Calculated properties

According to rev-vdW-DF2, the band of the Si-O stretch of O bonded to Hf and Si (mixed with the Hf-O stretch of O bonded to Hf and Si; motion of the slab's own bonds; one mode per cell) at the reacting site before the step O-H* + O-HfBr3* → (O)2HfBr2* + HBr (earlier: HfBr4 binds at O-H and loses Br as HBr) on amorphous SiO2 with 4.1 OH per nm² (1.5 nm² cell) (remark: one small patch, and a learned potential made the glass) has an average bond length for the stretching mode of 1.601 Å.